When AlB2-type MgB$_{2}$ (P6/mmm, #191) is calculated with MACE-MPA-0 (machine-learned potential) (remark: without LO-TO splitting), the ω$_{max}$(Γ) is 584 cm⁻¹.